Compound; Space group; Case; Theory; Remark; Result
cuprite (cuprous oxide); -; N(O)–Cl(O), charge state 0; r²SCAN; such values missed their lab check; "initial-state O 1s binding-energy shift from the perfect crystal (one atom 2.3 Å from the defect's centre) -0.34 eV; initial-state O 1s binding-energy shift from the perfect crystal (one atom 4.7 Å from the defect's centre) -0.17 eV"
bare AlN(10-10); -; ordered monolayer of the carboxylic acid C5H10O2 (R-COOH → RCOO* + H*, R = butyl, H* on a surface anion), 2.59 molecules per nm², 2 per cell; rev-vdW-DF2; -; "number of gauche bonds in the tails 0 per cell; mean number of bonds to the surface 2 per molecule; mean bond length from the molecule's O to the surface's Al 1.88 Å"
4H-silicon carbide; P6_3mc, hexagonal; B(C)–Al(Si), 4H polytype, charge 0, on the C site with 4 Si at 1.89 Å and the Si site with 4 C at 1.89 to 1.90 Å, atom: Si with 3 C at 1.87 to 1.93 Å and 1 B at 1.93 Å, 1.9 Å from the defect; HSE06 ΔSCF on r2SCAN geometries; "such values missed their lab check; the frozen core may make Si's shifts 10 to 20% too large"; "core-level Si 2p binding-energy shift (relative to the same site in the perfect crystal) -0.43 eV; core-level Si 2p binding-energy shift (relative to the mean over Si's sites in the perfect crystal) -0.41 eV"
N on O's site near the interface of amorphous Al2O3 on amorphous InGa3Zn2O8; -; 5.2 Å into the amorphous Al2O3 from interface 1, at a site bonded to 4 Al; r²SCAN; "one site in one model; includes a wider rearrangement of the stack; not converged with the cell's size; the same calculation in HSE06 missed its lab check"; transition level above valence band of amorphous InGa3Zn2O8 (+3/+1) 0.71 eV
bare Ru(0001) surface; -; band of the antisymmetric C-H stretch of CH3 bonded to Si (2 modes per cell) at the reacting site after the step SiHMe3 → SiMe3* + H*, A_cell = 1.0 nm²; PBEsol; the product may have lower forms; mean length of the stretching bonds 1.103 Å
HfH(NH2)* → Hf(NH2)* + H* on Hf/N-terminated HfN(100); -; -; rev-vdW-DF2; this method puts whole depositions too far uphill; reaction energy (each species adsorbed separately) 0.99 eV
bare CoSi2(111), ending in a Si-Co-Si trilayer; -; C atom (bonded to 3 H and Al) of intact adsorbed AlMeCl2, coverage 0.91 per nm²; r2SCAN ΔSCF on r2SCAN+rVV10 geometries; "its lab check passed, but had no case like this; at best metastable, as a reacted form is lower"; core-level C 1s binding energy (from the Fermi level, calibrated to one measured line) 283.03 eV
CF2C(OH)CHC(CF3)OH* dissociating to CF3C(O)CHC(CF2)OH* + H* on Al/Cu-terminated η2-CuAl(001) (b < c < a); -; -; rev-vdW-DF2; this method missed its lab check; "activation barrier from the adsorbed reactant 0.68 eV; energy of the transition state relative to the gas-phase reactant -1.66 eV"
bond cleavage in Mo(NH3)P(PF3)* yielding Mo(NH3)(PF3)* and P* on the Mo/N-terminated (001) facet of β-phase Mo2N; -; -; optB88-vdW//rev-vdW-DF2; this method puts whole depositions too far uphill; reaction energy (each species adsorbed separately) 0.49 eV
gas-phase reaction AlH(CH3)I + HI → AlHI2 + CH4; -; -; PBE0-D3(BJ)//ωB97X-D3(BJ); -; reaction enthalpy at 298 K -143.1 kJ/mol
Al3InP4; P-43m, cubic; Li(In), ordered alloy; HSE06; -; "zero phonon line (electron capture at charge -1) 1.53 eV; relaxation energy (electron capture at charge -1) 0.41 eV; mean phonon energy (electron capture at charge -1) 38 meV; lower bound on the Huang Rhys factor (electron capture at charge -1) 10.8; classical barrier to nonradiative capture (electron capture at charge -1) 0.76 eV; emission peak if radiative (electron capture at charge -1) 1.12 eV"
polar orthorhombic HfO2 (space group 29) with cation-site Gd at 6.25% and compensating O vacancies on 1.56% of the O sublattice; -; (111) film, +3% biaxial strain, Hf30Gd2O63 SQS cell, homogeneous polarization switching via Pbcm with O crossing the cation planes; PBEsol; not checked against measurements; "switching barrier 178.8 meV per formula unit; energy of the reversed state relative to the start, with the dopants left in place -4.1 meV per formula unit; spontaneous polarization (half the charge switched along c) 74.2 μC/cm²"
hafnon (hafnium silicate); -; Er(Hf); DD-RSH-CAM; "a lower state may be missing; the carriers may be the host's own; a charge may not be stable; a further charge may be stable; this method missed its lab check"; highest stable charge 1 e
baddeleyite (zirconia); -; Pd(Zr), charge -1, spin 1/2, about C1 symmetry, nucleus: O with 1 Pd at 2.14 Å and 3 Zr at 2.16 to 2.27 Å, 2.14 Å from the atom with the most spin; PBEsol on HSE06 geometries; -; "isotropic ¹⁷O hyperfine coupling a -9.07 MHz; axial ¹⁷O hyperfine coupling b (A∥ = a + 2b) -3.60 MHz; quadrupole coupling eQVzz/h of ¹⁷O -3.65 MHz; net spin on the atom (in its Voronoi cell) 0.020 electrons"
zinc-blende SiGe; F-43m; interstitial Co, an ordered alloy, charge 0, spin 3/2, about Td symmetry, nucleus: Ge with 4 Si at 2.40 Å, 4.81 Å from the atom with the most spin, mean of 4 alike; DD-PBE0 on HSE06 geometries; the isotropic part lacks core polarization; "isotropic ⁷³Ge hyperfine coupling a -3.04 MHz; axial ⁷³Ge hyperfine coupling b (A∥ = a + 2b) -0.05 MHz"
rutile TiO2; P42/mnm; Os on Ti's site, charge +3, spin 1/2, about D2h symmetry, nucleus: Ti with 6 O at 1.85 to 2.07 Å, 3.07 Å from the atom with the most spin, mean of 2 alike; DD-PBE0 on HSE06 geometries; -; net spin on the atom (in its Voronoi cell) 0.013 electrons